Formula & Symmetry & Case & Functional & Remark & Result \\
\hline
4H-CSi & #186 & carbon-site selenium, 4H polytype, charge +1, spin 1/2, on the hexagonal site of C, about Cs symmetry, nucleus: Si with 3 C at 1.84 Å and 1 Se at 2.35 Å, with the most spin & PBEsol on HSE06 geometries & - & spin density integrated over the atom's Voronoi cell 0.197 electrons \\
titanium-doped o-HfO$_{2}$ (Pbcn), dopant content 12.5% of cation sites & - & clamped to the polar phase's (001) plane at 0% biaxial strain, in its own lowest orientation, one quasi-random Hf28Ti4O64 cell & r2SCAN+rVV10 & not checked against measurements & energy referenced to the polar Pca21 film 46.4 meV per formula unit \\
Si(100)-(2×1):H with one H bonded to each Si of every dimer & - & band of the torsion of CH3 bonded to C (mixed with the skeletal bend at N bonded to two C and Hf; 2 modes per cell) at the reacting site after the step Si-H* + Hf(NEt2)4 → Si-Hf(NEt2)3* + HNEt2, 1.2 nm² cell & r2SCAN+rVV10 & the product may have lower forms; less sure, as it couples to atoms that were held & min. harmonic freq. in the band 307 1/cm; upper end of the band's harmonic frequency range 322 1/cm \\
amorphous In-Ga mixed oxide with a molar In-to-Ga ratio of 1:5 & - & Ga atom (bonded to 4 O; 3.13 Å from the defect) at an O vacancy (charge 0; the missing O was bonded to 3 Ga; nearest metals Ga at 1.4 Å, Ga at 1.7 Å, Ga at 2.1 Å, Ga at 3.1 Å and Ga at 3.6 Å) & r2SCAN & such values missed their lab check; a learned potential made the glass & NQCC C_Q for Ga-71 -15.8 MHz; quadrupolar asymmetry 0.09 \\
Mn diffusion along the coincidence interface of Cu(111) with Ti(0001) & - & matched at 4:3 surface cells, rotated by 30°, Ti strained by -0.6% and -0.6% & r2SCAN & this method missed its lab check; an idealized interface & relative energy of substitutional Mn, referenced to the most stable Mn state there 0.00 eV; energy of the Mn_Cu–V_Cu pair relative to the most stable Mn state there 0.57 eV \\
the aqueous oxidation of the Ge-Ge bond of GeH-Ge at a corner of a ten-atom cage cut from germanium and capped with H, as on a (111) face (a cluster model of germanium) by H2O2 & - & 3 further explicit waters, etchant at 1 mol/L, one-step oxidation & ωB97M-V/SMD//B3LYP-D4 & this method missed its lab check; probably too high, as this functional overestimates saddles with a long O-O bond & electronic energy of the transition state relative to the separated reactants (2 Ge-O bonds form, Ge-Ge breaks, O-O breaks and 4 H transfers) 126.6 kJ/mol \\
the reaction Ni(CH2CHCH2)2(g) + 2 SiH3N(CH3)2(g) → NiSi2(s) + CH3CHCH2(g) + 2 HN(CH3)2(g) + CH2CCH2(g) + 2 H2(g) & - & - & ωB97M-V with measured sublimation enthalpies and rev-vdW-DF2's formation energy of the solid & this method missed its lab check & ΔH$_{r}$ at 298 K -1.20 eV \\
Sn at the Σ7 (321) symmetric tilt boundary with a [-111] tilt axis in fcc iridium & - & substituting for Ir, 1.21 solute atoms per nm² & PBEsol + Landauer transport & the same calculation in r2SCAN missed its lab check on pure metals' clean boundaries; may not be converged & ΔRA relative to the clean boundary 0.004 fΩ m²; specific resistance (resistance × area) 0.728 fΩ m²; mean electron reflectance 59.5 %; specific Landauer conductance (per unit area) 0.8178 ×10¹⁵ S/m² \\
Cu & #225 & brittle cleavage along a (100) sheet of Ta solutes occupying Cu lattice sites, 3.92 Ta per nm² or 1 per 4 primitive cells of the plane, neutral cell, cut between atomic planes 1.79 Å apart & r2SCAN+rVV10 on r2SCAN geometries & not checked against measurements & change in rigid work of separation per Ta atom relative to the pure crystal 0.69 eV; σ$_{max}$ of the rigid traction–separation curve (estimated at the r²SCAN peak position) 27.3 GPa; relative change in peak traction compared with the pure crystal, estimated at the r2SCAN peak opening 8.1 % \\
corundum-type Ga$_{2}$O$_{3}$ & - & zinc interstitial, charge +2, no free-carrier scattering, 1e20 defects/cm³, averaged over directions & PBEsol (partly with r2SCAN force constants) + T-matrix and Boltzmann transport & the same calculation in r2SCAN missed its lab check on dopants that give free carriers; the defect's scattering is probably a little low & lattice thermal conductivity reduction at room temperature 20 %; defect contribution to the thermal resistivity at room temperature 17 m K/kW \\
hydroxylated m-ZrO$_{2}$(-111) surface with terminal OH, bridging OH and H$_{2}$O coverages of 2.3, 2.3 and 2.3 nm⁻² & - & Si atom (in SiH3; bonded to 3 H, and to O of the surface) of the adsorbed product of the step O-H* + SiH3(NiPr2) → O-SiH3* + HNiPr2, coverage 0.75 per nm² & r2SCAN+rVV10 & the product may have lower forms & distance from Si to its nearest bonded H neighbour 1.48 Å; length of the longest silicon–hydrogen bond 1.51 Å; bond length between adsorbate Si and surface O 1.62 Å; height relative to the topmost heavy atom of the surface before adsorption 0.7 Å \\
InP & #216 & ordered substitutional alloy with Ge occupying 1/8 of the In sites, neutral In7GeP8 cell of symmetry F-43m, in shear on (111) along [11-2], other stresses relaxed & r2SCAN & - & interatomic distance of the most elongated In-P neighbor pair at 38.5% applied shear strain 2.697 Å; interatomic distance of the most elongated In-P neighbor pair at 42% applied shear strain 2.752 Å \\
reaction Ru(EtCp)(dmpd)* → Ru(cyclo[C(CH2CH3)CCHCHCH])(dmpd)* + H* on Ru(10-15) precovered with 5.9 O per nm² & - & 1.69 nm² cell, dmpd: 2,4-dimethylpentadienyl & rev-vdW-DF2 & this method missed its lab check on clean surfaces' barriers; the layer rearranges into a higher form than its reference, and a lower one may exist; the search may have missed a lower arrangement of the layer & activation barrier relative to the adsorbed reactant 0.98 eV; transition-state energy relative to the gas-phase reactant -2.14 eV \\
aqueous cleavage of the Si-N bond of Si(SiH3)3-NHSiH3 (a cluster model of silicon-rich nitride) by water & - & 3 further explicit waters, in pure water, associative path & PBE0-D3(BJ)/SMD//B3LYP-D4 & this method missed its lab check; the change with temperature is unreliable; ωB97M-V's Si-N barriers are far below those from measured etch rates & per-bond log10 TST rate (rate in s⁻¹) in water alone at T = 80 °C -2.6; per-bond log10 TST rate (rate in s⁻¹) in water alone at T = 160 °C -1.4 \\
amorphous SiOₓ with x = 1.75 (modelled as Si40O70) & - & reaction Si-Si + NH3 → Si-NH2 + H-Si of one molecule with one Si-Si bond, at one 2.37 Å bond picked for a low transition state, with the attacked Si bonded to 3 O and 1 Si, and the leaving Si to 3 O and 1 Si at angles of 107°, 110° and 112° to the bond, with the molecule beside it, before it reacts & r2SCAN+rVV10 & the glass is a bond-switching model & distance d between the Si at the site of attack and the leaving Si 2.36 Å; separation between the Si under attack and the incoming molecule's N 2.45 Å; separation between the incoming molecule's N and the transferred H 1.02 Å; Si(leaving)–H(transferred) distance 3.64 Å \\
reaction Hf(cyclo[CCHCHCHCH])Cp(NH)Cl* → Hf(cyclo[CCHCHCHCH])CpCl* + NH* on Hf/N-terminated HfN(100) & - & - & rev-vdW-DF2 & this method missed its lab check & activation barrier relative to the adsorbed reactant 1.58 eV \\